DFT (PBEsol) predicts that a single adatom of Ru on Cu(100) with one quarter of its top-layer sites taken by Mo (remark: the added element's arrangement is assumed) has an energy change on exchange with a surface atom of -0.913 eV.

r2SCAN+rVV10 gives an isolated W adatom on W(110) with 0.25 ML of Si substituted into the surface layer (remark: the added element's arrangement is assumed) an energy change on exchange with a surface atom of -1.980 eV.

r2SCAN+rVV10 gives an isolated Mo adatom on Mo(110) with 0.25 ML of Ag substituted into the surface layer (remark: the added element's arrangement is assumed) an energy change on exchange with a surface atom of -1.949 eV.

r2SCAN+rVV10 gives a single adatom of Cu on Ta(110) with one quarter of its top-layer sites taken by Ag (remark: the added element's arrangement is assumed) an energy change on exchange with a surface atom of -0.538 eV.

r2SCAN+rVV10 gives the Cu adatom on pseudomorphic 2 ML Al/Ru(0001) (remark: the adatom is metastable, as it's lower once it enters or rearranges the surface; probably depends on the cell's size; the added element's arrangement is assumed) an energy change on exchange with a surface atom of -2.791 eV.

DFT (PBEsol) predicts that a single Ru atom adsorbed on Rh(110) (remark: functionals disagree on its spin) has an energy change on exchange with a surface atom of -0.400 eV.

RPBE gives a single adatom of Mo on Co(0001) with one quarter of its top-layer sites taken by Cu (remark: functionals disagree on its spin; the added element's arrangement is assumed) an energy change on exchange with a surface atom of -0.918 eV.

r2SCAN+rVV10 gives an isolated Ir adatom on Ir(111) with 0.25 ML of Si substituted into the surface layer (remark: the program warned about an electronic state; the added element's arrangement is assumed) an energy change on exchange with a surface atom of -1.223 eV.